Compound  Space group  Case  Method  Remark  Largest long-lived d-shell local moment in the paramagnetic state [μ_B]  Instantaneous d-shell moment (maximum over sites) [μ_B]
LiSc2RuO6  P21/c  Ca substituting for Sc, 1 in 8  PBEsol+DMFT  not the ground state  2.166  2.542